{"formula": "reduced-density amorphous InGaZnO4 (ρ = 4.75 g cm⁻³)", "case": "In atom (bonded to 5 O; 2.92 Å from the defect) at interstitial H (charge -1; as a hydroxyl; nearest metals Ga at 2.6 Å, In at 2.9 Å, In at 3.0 Å, Ga at 3.8 Å and Zn at 3.8 Å)", "xc": "r2SCAN", "remark": "such values missed their lab check, which had only other elements; a learned potential made the glass; metals trap two of the electrons, and in HSE06 such forms are almost never as stable as charge +1", "¹¹⁵In NMR quadrupolar coupling parameter C_Q [MHz]": 144, "quadrupolar asymmetry": 0.55}